| Formula | System | Method | Remark | Al 2p3/2 binding energy (referenced to the vacuum level of the adsorbate-free surface, calibrated to one measured line) [eV] |
|---|---|---|---|---|
| AlN(0001) with 0.75 F per top-layer Al atom | surface Al atom (bonded to F and 3 N; 1.7 Å below the adsorbate-free surface's top heavy atom) beside intact adsorbed AlMe2Cl, θ = 1.00 nm⁻² | r²SCAN ΔSCF on r²SCAN+rVV10 geometries | its lab check passed, but had no case like this; the slab has an unscreened polarization field; the slab's own field lowers the top's lines by roughly 0.55 eV against the substrate's; its calibration, in a metal, may not carry over; at best metastable, as a reacted form is lower; a bond of the surface opens | 79.81 |
| amorphous Al2O3 bearing 7.2 fluorine atoms per square nanometer | surface Al atom (bonded to F and 4 O, and to O of the adsorbate; 1.8 Å below the adsorbate-free surface's top heavy atom) beside intact adsorbed W(CO)6, θ = 0.90 nm⁻² | r²SCAN ΔSCF on r²SCAN+rVV10 geometries | its lab check passed, but had no case like this; one small patch, and a learned potential made the glass; the surface is metastable, as it has a lower form; its calibration, in a metal, may not carry over | 81.94 |